Calculations on CsK₂Sn₂Cl₇ in Imm2 with r2SCAN+rVV10 shifted to the HSE06 gap yield a refractive index at 589 nm (along a) of 2.16, a refractive index at 589 nm (along b) of 1.98 and a refractive index at 589 nm (along c) of 1.87.

With r2SCAN shifted to the HSE06 gap, we obtain for Mg3HgS4 in Pmn21 a refractive index at 589 nm (along a) of 2.24, a refractive index at 589 nm (along b) of 2.22 and a refractive index at 589 nm (along c) of 2.24.

With r2SCAN+rVV10 shifted to the HSE06 gap, we obtain for K₂ScNpTe₄ in P2/m a refractive index at 589 nm (perpendicular to the ab plane) of 2.63, a refractive index at 589 nm (along a) of 3.44 and a refractive index at 589 nm (along b) of 3.73.

Calculations on PbHBrF2 in P21/m with r2SCAN shifted to the HSE06 gap yield a refractive index at 589 nm (along b) of 1.97, a refractive index at 589 nm (nearly perpendicular to the ab plane) of 2.05 and a refractive index at 589 nm (at 6° from a) of 2.19.

With r2SCAN shifted to the HSE06 gap, we obtain for Rb₆Zn₂O₅ in C2/m a refractive index at 589 nm (at 42° from c) of 1.73, a refractive index at 589 nm (along b) of 1.82 and a refractive index at 589 nm (at 42° from a) of 1.84.

With r2SCAN+U shifted to the HSE06 gap, we obtain for triple perovskite Ba₃CoNb₂O₉ a refractive index at 589 nm (across c) of 2.24 and a refractive index at 589 nm (along c) of 2.22.

Calculations on Tl₂PtI₄ in P4/mmm with r2SCAN+rVV10 shifted to the HSE06 gap yield a refractive index at 589 nm (across c) of 2.58 and a refractive index at 589 nm (along c) of 2.31.

With r2SCAN+U+rVV10 shifted to the HSE06 gap, we obtain for Ca2MnBr6 in P-31m a refractive index at 589 nm (across c) of 1.87 and a refractive index at 589 nm (along c) of 1.83.

With r2SCAN shifted to the HSE06 gap, we obtain for monoclinic AlNbO₄ a refractive index at 589 nm (along b) of 1.98, a refractive index at 589 nm (at 16° from a) of 1.98 and a refractive index at 589 nm (at 34° from c) of 2.06.

With r2SCAN+rVV10 shifted to the HSE06 gap, we obtain for C26H26Cu2N8O8 in P-1 a refractive index at 589 nm (at 31° from b) of 1.56, a refractive index at 589 nm (at 32° from c) of 1.74 and a refractive index at 589 nm (at 44° from a) of 1.77.

With r2SCAN+rVV10 shifted to the HSE06 gap, we obtain for C12H20Ca2CuN6O22 in P-1 a refractive index at 589 nm (at 37° from a) of 1.52, a refractive index at 589 nm (at 39° from b) of 1.74 and a refractive index at 589 nm (at 24° from c) of 1.79.

Calculations on Mg2HgCdSe4 in I-42m with r2SCAN+rVV10 shifted to the HSE06 gap yield a refractive index at 589 nm (across c) of 2.72 and a refractive index at 589 nm (along c) of 2.68.

With r2SCAN shifted to the HSE06 gap, we obtain for RbTmMo₂O₈ in C2/c a refractive index at 589 nm (at 62° from c) of 2.19, a refractive index at 589 nm (at 22° from a) of 2.24 and a refractive index at 589 nm (along b) of 2.25.

Calculations on Ba₂AgGaSe₅ in Cmc2₁ with r2SCAN+rVV10 shifted to the HSE06 gap yield a refractive index at 589 nm (along a) of 2.61, a refractive index at 589 nm (along b) of 2.71 and a refractive index at 589 nm (along c) of 3.39.

With r2SCAN+rVV10 shifted to the HSE06 gap, we obtain for C12H11Br4NO2 in P21 a refractive index at 589 nm (at 30° from c) of 1.73, a refractive index at 589 nm (along b) of 1.75 and a refractive index at 589 nm (at 13° from a) of 1.78.

Calculations on TlMnSn₂Cl₈ in P1̄ with r2SCAN+U+rVV10 shifted to the HSE06 gap yield a refractive index at 589 nm (at 22° from a) of 1.93, a refractive index at 589 nm (at 38° from c) of 2.12 and a refractive index at 589 nm (at 26° from b) of 2.40.

Calculations on Cs₂VCl₃F in Immm with r2SCAN+U+rVV10 shifted to the HSE06 gap yield a refractive index at 589 nm (along a) of 1.67, a refractive index at 589 nm (along b) of 1.71 and a refractive index at 589 nm (along c) of 1.72.

With r2SCAN+U shifted to the HSE06 gap, we obtain for Sr₂YWO₆ in C2/m a refractive index at 589 nm (at 11° from a) of 2.15, a refractive index at 589 nm (at 17° from b) of 2.20 and a refractive index at 589 nm (at 31° from c) of 2.22.

With r2SCAN+rVV10 shifted to the HSE06 gap, we obtain for W3Te2Se4 in P-6m2 a refractive index at 589 nm (across c) of 4.42 and a refractive index at 589 nm (along c) of 3.44.

Calculations on CsZrF5 in P4/mmm with r2SCAN shifted to the HSE06 gap yield a refractive index at 589 nm (across c) of 1.45 and a refractive index at 589 nm (along c) of 1.41.

Calculations on Hg(NH₂)Cl in Pmma with r2SCAN+rVV10 shifted to the HSE06 gap yield a refractive index at 589 nm (along a) of 2.01, a refractive index at 589 nm (along b) of 1.91 and a refractive index at 589 nm (along c) of 1.90.

With r2SCAN+rVV10 shifted to the HSE06 gap, we obtain for C₁₂H₂₀AuF₆N₄Sb in P1̄ a refractive index at 589 nm (at 17° from a) of 1.54, a refractive index at 589 nm (at 15° from c) of 1.74 and a refractive index at 589 nm (at 31° from b) of 1.76.

Calculations on C32H20Cu2Mo4N4O17 in P-1 with r2SCAN+rVV10 shifted to the HSE06 gap yield a refractive index at 589 nm (at 36° from a) of 1.77, a refractive index at 589 nm (at 43° from c) of 2.08 and a refractive index at 589 nm (at 11° from b) of 2.19.

With r2SCAN+rVV10 shifted to the HSE06 gap, we obtain for K₂EuGeSe₅ in P2₁/c a refractive index at 589 nm (at 27° from c) of 2.21, a refractive index at 589 nm (along b) of 2.26 and a refractive index at 589 nm (at 27° from a) of 2.75.